Computed values

PET-OMat-S (machine-learned potential) gives HfNiCuIn intermetallic in F4̄3m a longitudinal wave velocity of the polycrystalline aggregate of 4.282 km/s, an aggregate shear-wave velocity VS of 2.156 km/s and a Debye temperature ΘD from the average sound velocity of 286.8 K.

PBEsol predicts that MgCd2Ir9 in Imm2 has a longitudinal wave velocity of the polycrystalline aggregate of 4.904 km/s, an aggregate shear-wave velocity VS of 2.593 km/s and a Debye temperature ΘD from the average sound velocity of 352.1 K.

LDA predicts that NbRuP in F-43m has a longitudinal wave velocity of the polycrystalline aggregate of 6.449 km/s, an aggregate shear-wave velocity VS of 3.111 km/s and a Debye temperature ΘD from the average sound velocity of 415.1 K.

MACE-MPA-0 (machine-learned potential) gives HgPt₃Al₈ intermetallic in Pm3̄m a longitudinal wave velocity of the polycrystalline aggregate of 4.504 km/s, an aggregate shear-wave velocity VS of 2.282 km/s and a Debye temperature ΘD from the average sound velocity of 290.1 K.